DFT results

We ran hybrid DFT (HSE06) on Cd on the Ge site (next to 6 Pd and 3 Ti) in TiPdGe (P-62m) (1 out of 9) and found that its energy of substitution is 2.07 eV.

When Ga substituting for Zr in AlB2-type ZrB2 (P6/mmm) (1 in 8) is calculated with r2SCAN+SOC, the energy of substitution is 5.39 eV.

We ran r2SCAN+D3(BJ) on Ga4Se3S (C2/m) and found that its volume is 23.8 A^3/atom.

We ran DFT (r2SCAN) on the (11-20) face of ordered Mg0.4Cd0.6S (R-3m) (slab thickness = 3.8 Å) and found that its surface formation energy is 0.61 J/m².

When Br on the Se site in Cu2CdSnS2Se2 (C2) (1 out of 8) is calculated with DFT (r2SCAN), the calculated widest band gap in the vicinity of the Fermi level is 0.326 eV and the calculated occupied-unoccupied gap is 0.000 eV.

When Cl on the O site in LaTiO3 (R-3c) (1 out of 18) is calculated with LDA+U, the electronic DOS in a window of about ±0.4 eV centered on the Fermi energy is 0.525 states/eV per atom.

We ran DFT-PBEsol on a (111)-oriented film of Mg3Ga (around 12 angstroms thick, outermost gallium swapped out for aluminum) and found that its work function is 3.78 eV.

When HfZr5Al6 (C2/m) (intermediate defect pair) is calculated with DFT (r2SCAN), the d_min(Hf–Hf) is 4.134 Å.